Calculated properties

| Compound | Space group | Method | ν_NQR of the highest-frequency ⁹³Nb line [MHz] |
|---|---|---|---|
| Ti4NbIn3 | I4/mmm | r2SCAN+rVV10 | 2.34 |